Simulation summary

According to LAK on r2SCAN geometries, an O atom (bonded to 3 In and 1 Zn; to 3 In without the defect; 3.73 Å from the defect) at an O vacancy holding one H (charge -1; as H on metal; the missing O was bonded to 3 In and 1 Zn; nearest metals In at 1.7 Å, Zn at 2.1 Å, In at 2.5 Å, In at 2.6 Å and In at 3.4 Å) in amorphous In-Ga-Zn oxide (In:Ga:Zn = 5:1:3) (remark: such values missed their lab check; a learned potential made the glass; it may ionize in a larger cell; metals trap two of the electrons, and in HSE06 such forms are almost never as stable as charge +1) has a ¹⁷O C_Q of 2.13 MHz. At the DFT-r2SCAN level, a Ga atom (bonded to 4 O at 1.83 to 1.85 Å) in amorphous form of InGaZnO4 (defect-free, quenched sample 2) (remark: such values missed their lab check; a learned potential made the glass) shows a ⁷¹Ga QCC (C_Q) of -11.5 MHz and a quadrupole asymmetry parameter η of 0.28. According to HSE06 on r2SCAN geometries, a Ga atom (neighbours O at 1.84, 1.92 and 1.97 Å; H at 1.52 Å; nearest metal Ga at 2.89 Å; 1.52 Å from the defect) at interstitial H (charge -1; as H on metal; nearest metals Ga at 1.5 Å, Ga at 2.3 Å, Ga at 3.0 Å, Ga at 3.4 Å and Ga at 3.5 Å) in amorphous form of Ga2O3 (remark: such values missed their lab check; a learned potential made the glass; usually not the lowest form at this charge; includes a lasting rearrangement of the glass; the sign means little, as η is near 1) has a ⁷¹Ga QCC (C_Q) of -30.2 MHz and a quadrupole asymmetry parameter η of 0.98. According to ωB97M-V//ωB97X-D3(BJ), the AlBr2(C2H4)⁺ + Br + 2e⁻ channel in electron ionization of gaseous AlBr3(C2H4) (remark: not checked against measurements) has a thermochemical threshold at 0 K of 10.66 eV. According to r2SCAN on HSE06 geometries, a native O interstitial complexed with a native O interstitial in α-aluminum oxide (charge -1, spin 1/2, about C1 symmetry, nucleus: Al with 6 O at 1.84 to 2.04 Å, 1.85 Å from the atom with the most spin) (remark: this charge is never the stable one) has an aluminum-27 nuclear quadrupole coupling eQV_zz/h of -5.41 MHz and a Voronoi spin population of the atom of -0.007 electrons. According to HSE06 on r2SCAN geometries (VASP), Ca on In's site at the intrinsic stacking fault on (111) in InSb (space group F-43m) (charge -1, relative to its site in the bulk on the polar fault's lower-energy side) (remark: not checked against measurements; uncertain by about 0.005 eV from the potential step across the fault) has a relative energy of the site with local hexagonal stacking 0.5 Å from the fault midplane on the cation-face side of -0.080 eV and a relative defect energy ΔE at a hexagonal (h) site 3.3 Å from the fault mid-plane towards the anion-polar face of -0.056 eV. According to ωB97M-V//ωB97X-D3(BJ), the gas-phase DEA pathway from Al(CF3)2 to the fragment anion CF3⁻ and its neutral counterpart Al(CF3) (remark: not checked against measurements) has a thermochemical threshold at 0 K of -0.31 eV. According to r2SCAN+rVV10, BCl3 adsorbed on bare rutile SnO2(110) (coverage 0.78 per nm², intact) (remark: at best metastable, as a reacted form is lower in r2SCAN+rVV10) has a distortion energy of the surface on adsorption of 1.05 eV, an energy cost of distorting the adsorbate from its free geometry to its adsorbed geometry of 2.08 eV, an interaction energy of the strained adsorbate and surface in the distortion/interaction analysis of -4.23 eV, a nonlocal dispersion contribution to the adsorption energy of -0.48 eV, a change in zero-point vibrational energy on adsorption of 0.04 eV and an ω_max of the adsorbate (harmonic) of 890 cm^-1. At the RPBE//r2SCAN+rVV10 level, the reaction In* + SnCl4(g) → [1 Sn in In's place, with 1 Cl adsorbed]* + InCl3(g) at a top In atom (originally bonded to 5 O) on clean bixbyite In2O3(111) (1.78 nm² cell) (remark: not checked against measurements) shows a ΔE of the conversion reaction of -0.71 eV. According to rev-vdW-DF2, Ni(cyclo[C(CHCH3)CHCHCHCH]) adsorbed on Al/Ni-terminated NiAl(110) precovered with 2.1 I per nm² (0.94 nm² cell) has a shortest Ni-Ni bond length at the adsorbate/surface interface of 2.36 Å, a shortest Ni–Al bond length between adsorbate and surface of 2.45 Å, a shortest C–Al bond length between adsorbate and surface of 2.12 Å, a longest carbon-carbon bond length in the adsorbate of 1.53 Å and a largest Ni-C bond length inside the adsorbate of 2.20 Å. At the r2SCAN on HSE06 geometries level, Al incorporated on the Ga sublattice complexed with a Ga vacancy defect in wurtzite gallium(III) nitride (space group P6_3mc, #186) (charge -2, spin 1/2, about C1 symmetry, nucleus: Ga with 4 N at 1.92 to 1.95 Å, 1.93 Å from the atom with the most spin) (remark: the isotropic part lacks core polarization; in a test radical the isotropic part was over 25% off the all-electron value) shows an isotropic hyperfine parameter a(⁶⁹Ga) of -98.2 MHz and an anisotropic part (A∥ − a_iso)/2 of the ⁶⁹Ga hyperfine interaction of 3.04 MHz. At the rev-vdW-DF2 level, HCHO adsorbed on the Al/Co-terminated CoAl(110) surface shows a ΔZPE_ads of 0.04 eV, a q_ads (Bader) of -1.02 e, an adsorption-induced work function change at a coverage of one adsorbate per 0.91 nm² of -0.28 eV and an ω_max of the adsorbate (harmonic) of 2948 cm^-1. At the RPBE//rev-vdW-DF2 level, the H-transfer step from adsorbed CHCCHCCHCHO to the Ru(0001) surface, CHCCHCCHCHO* → CHCCHCCHCO* + H* (remark: not checked against measurements) shows a Δ_rE for separately adsorbed species of -0.44 eV. According to LAK on r2SCAN geometries, a Ga atom (with a share of the trapped electrons; neighbours O at 1.85, 1.85 and 1.97 Å; nearest metal In at 2.77 Å; 5.24 Å from the defect) at interstitial H (charge -1; as a hydroxyl; nearest metals Ga at 2.4 Å, Zn at 2.6 Å, Ga at 2.6 Å, Ga at 2.6 Å and In at 2.9 Å) in amorphous In-Ga-Zn oxide (In:Ga:Zn = 2:1:1) (remark: such values missed their lab check; a learned potential made the glass; the structure isn't a minimum in HSE06; metals trap two of the electrons, and in HSE06 such forms are almost never as stable as charge +1; includes a lasting rearrangement of the glass) has a ⁷¹Ga QCC (C_Q) of 17.4 MHz and a quadrupole asymmetry parameter η of 0.77. At the HSE06 on r2SCAN geometries level, the 24 Zn atoms in amorphous In-Ga-Zn oxide (In:Ga:Zn = 3:1:2) (defect-free, quenched sample 6) (remark: such values missed their lab check; a learned potential made the glass) shows an overall mean magnitude of the ⁶⁷Zn NMR quadrupolar coupling C_Q of 18.6 MHz, an average absolute nuclear quadrupole coupling constant (C_Q) of ⁶⁷Zn for the 15 sites with 4-fold oxygen coordination of 21.4 MHz and an average absolute nuclear quadrupole coupling constant (C_Q) of ⁶⁷Zn for the 7 sites with 5-fold oxygen coordination of 13.9 MHz. At the PBE0-D3(BJ)//ωB97X-D3(BJ) level, gaseous SnF4 (name: tin tetrafluoride) (remark: not checked against measurements) shows a VIE of 14.77 eV, an AIE of 13.84 eV, a vertical EA of 1.58 eV, an adiabatic electron affinity EA_ad of 2.49 eV and a vertical detachment energy (VDE) of the anion of 3.98 eV. At the r2SCAN+rVV10//rev-vdW-DF2 level, the reaction iPr-dad* → CH3CH(CH3)NCHCNCH(CH3)CH3* + H* on Si-terminated CoSi2(111) (iPr-dad: 1,4-diisopropyl-1,4-diazabutadiene) (remark: the same calculation in rev-vdW-DF2 missed its lab check; the barrier may be too low, as DFT didn't follow the whole path) shows a transition-state energy relative to the adsorbed reactant of 0.65 eV and a transition-state energy referenced to the vapor-phase reactant of -2.41 eV. At the r2SCAN-D4/SMD//B3LYP-D4 with no outer waters level, the aqueous complexation reaction [Al(H2O)6]³⁺ + H2P2O7²⁻ = [Al(H2P2O7)(H2O)5]⁺ + H2O (ligand, in any protonation state: pyrophosphate) (remark: the same calculation in ωB97M-V/SMD missed its lab check; the method's mean absolute error on like measurements is 8.8 log units) shows a common logarithm of the equilibrium binding constant at 25 °C of 18.8. At the ωB97M-V//ωB97X-D3(BJ) level, the gas-phase dissociative electron attachment e⁻ + HfCl3(Me-amd) → HfCl3 + Me-amd⁻ (Me-amd: N,N'-dimethylacetamidinato) (remark: not checked against measurements) shows a thermochemical threshold at 0 K of 3.52 eV. At the r2SCAN-D4//ωB97X-D3(BJ) level, the gas-phase dissociative electron attachment e⁻ + Hf(NMe2)2(NEtMe) → Hf(NMe2)(NEtMe)⁻ + NMe2 (remark: not checked against measurements) shows a thermochemical threshold at 0 K of 3.70 eV. At the transition-state theory on rev-vdW-DF2//r2SCAN+rVV10 level, the reaction SiH2I2 → SiH2I* + I* at a full inhibitor layer of aniline (bound by aniline → C6H6N* + ½ H2; 2.0 per nm²) on clean W(110) (1.48 nm² cell, gas at 10 Pa) (remark: not checked against measurements; an upper limit; with estimated vibrations) shows a log10 of the reaction probability at 400 °C of 0.0. According to RPBE on r2SCAN+rVV10 geometries, a wurtzite-phase AlN(0001) capacitor with NbO2-terminated SrNbO3(001) top and bottom electrodes shorted together (8 cation planes thick, cubic perovskite SrNbO3 strained to fit the film, abrupt single-domain model) (remark: the same calculation in r2SCAN+rVV10 missed its lab check; the electrode is strained by up to 5.7%; an electrode reconstructed; includes any change in the interface's bonding) has an n-type SBH difference between polarization states (away from minus toward the electrode) of 0.36 eV. At the r2SCAN+rVV10 level, h-BN-like AlN constrained to flat layers with 16.7% cation-site B forming continuous columns along [0001] (stress-free, Al40B8N48 cell) shows an effective coordination number of Al of 4.1, an average bond distance of Al to its bonded neighbors of 1.909 Å, an effective coordination number of B of 2.9, an average bond distance of B to its bonded neighbors of 1.580 Å, an effective coordination number of N of 3.4 and an average bond distance of N to its bonded neighbors of 1.811 Å. According to r2SCAN+rVV10//rev-vdW-DF2, CH3N* → CH3* + N* on Ru/Si-terminated RuSi(110) with the CsCl structure (remark: the same calculation in rev-vdW-DF2 missed its lab check) has a transition-state energy relative to the adsorbed reactant of 1.97 eV. At the optB88-vdW//rev-vdW-DF2 level, the reaction Ti(N(CH3)2)2(NH)Cl2* → Ti(N(CH3)2)2Cl2* + NH* on N/Ti-terminated TiN(100) (remark: this method puts whole depositions too far uphill) shows a Δ_rE for separately adsorbed species of 0.94 eV. At the scalar-relativistic r2SCAN level, an isolated system of one neutral bromine atom and one neutral lead atom (lowest electronic state found, head-on collision, by centre-of-mass energy) (remark: not checked against measurements) shows a closest-approach distance at 300 eV of 0.964 Å, a closest-approach distance at 1000 eV of 0.715 Å and a closest-approach distance at 3000 eV of 0.520 Å. At the HSE06-D3(BJ)//r2SCAN+rVV10 level, the etch step (*Si)2GeF2 + HF(g) + H2O(g) → (*Si)GeF3 + *SiH + H2O(g) (HF breaking the Ge-Si back bond, with H2O as the proton's relay; once the site has reacted with 1 HF) on Si0.5Ge0.5(100)-(2×1), with one H on each dimer atom (at a site where one Ge atom starts bonded to F at 1.74, F at 1.76, Si at 2.39, Si at 2.39 Å, 1.22 nm² cell) (remark: not checked against measurements; a better way to the gas may need less; one random arrangement of the alloy) shows a desorption energy of the product molecule of 0.37 eV. According to PBE0-D3(BJ), the gas-phase reaction Ta(OH)5 → Ta(OH)4 + OH has a d(Ta-O) to the leaving ligand in the reactant of 1.938 Å, a total Wiberg-Mayer bond order to the dissociating ligand of 0.88, a relaxed force constant of the breaking bond of 301 N/m, a q_Bader(LG), reactant (LG = leaving group) of -0.63 e and a bond snapping energy (electronic, unrelaxed fragments) of 517 kJ mol⁻¹. According to ωB97M-V//PBE0-D3(BJ), the gas-phase reaction SeF2 → SeF + F has a bond-breaking enthalpy at 298 K of 347.5 kJ mol⁻¹, a free energy change ΔG for the reaction at 298 K, 1 bar of 311 kJ mol⁻¹, a free energy change ΔG for the reaction at 500 K, 1 bar of 286 kJ mol⁻¹ and a free energy change ΔG for the reaction at 700 K, 1 bar of 261 kJ mol⁻¹. At the DLPNO-CCSD(T)/CBS//B3LYP-D4 plus ωB97M-V/SMD solvation level, Si–Cl bond cleavage by OH⁻ in aqueous solution in the Si(OSiH3)(OH)2-Cl cluster model of SiO2 with residual Cl (3 further explicit waters, etchant at 1 mol/L, direct path with no adduct) (remark: this method missed its lab check) shows a free energy of the pre-reaction complex with respect to the isolated reactants at 25 °C of -29.5 kJ mol⁻¹, a Gibbs free energy of the transition state (Si–O formation, Si–Cl cleavage) relative to the separated reactants at 25 °C of 22.4 kJ mol⁻¹ and a Gibbs free energy change from the separated reactants to the product complex at 25 °C of -118.1 kJ mol⁻¹. At the transition-state theory on HSE06-D3(BJ)//r2SCAN+rVV10 level, the reaction O-H* + HfCp2Cl2 → O-Hf(C5H5)Cl2* + CpH (HfCp2Cl2 = dichlorobis(cyclopentadienyl)hafnium) on β-Si3N4(0001) with surface group densities of 6.0 nm⁻² (OH) and 6.0 nm⁻² (NH) (1.50 nm² cell, gas at 10 Pa) (remark: r2SCAN+rVV10 missed its lab check on sticking probabilities; the slab has a lower form; with estimated vibrations) shows a log10 k_fwd (k_fwd in s⁻¹, adsorbed reactant) at 250 °C of -3.0. At the r2SCAN + Kubo-Greenwood on PBEsol geometries level, randomly placed Cu atoms on Ru sites in RuAl (space group Pm-3m) (6.1 per 100 lattice sites, or 12% of the Ru sites, atoms at rest, averaged over directions) (remark: not checked against measurements) shows a residual resistivity ρ_0 of 25.9 μΩ·cm and a ρ_res/c (c = defect concentration) of 4.2 μΩ cm per % of sites.